[r²SCAN+rVV10] CoC2N2S2 (C2/m), point defect V_S⁰, 28-atom cell: total spin magnetic moment of the cell = 4 μ_B, maximum local spin moment = 0.887 μ_B
[PBEsol] Pb2SnSe3 (P-3m1), point defect Bi_Sn, 1 in 4 (remark: doubtful: it includes the strain energy of another functional's geometry): ΔE_sub = 0.53 eV